Computed values

1. Ba2Sc2O5 in P4/mmm, Y substituting for Ba (8-fold site), 1 in 8: r2SCAN meta-GGA (remark: doubtful) net spin moment of the cell 0.185 μB, largest spin moment on one atom 0.008 μB
2. In2GaBAs4 in Pmm2, S substituting for As (next to 2 B), 1 in 16: PBEsol+D3(BJ) (remark: doubtful: the moment doesn't fit the electron count, so bands are partly filled on this k-mesh) net spin moment of the cell 0.719 μB, largest spin moment on one atom 0.072 μB
3. trigonal Ti4Cr2C3N3 in No. 156, neutral chromium antisite on the titanium site (site 4 of 4), 48-atom cell: HSE03 net spin moment of the cell 23.86 μB, largest spin moment on one atom 2.621 μB
4. tetragonal AuAlS2 in No. 84, neutral vacancy on the gold sublattice, 32-atom cell: GGA-PBEsol (remark: doubtful: the moment doesn't fit the electron count, so bands are partly filled on this k-mesh) net spin moment of the cell 0.853 μB, largest spin moment on one atom 0.176 μB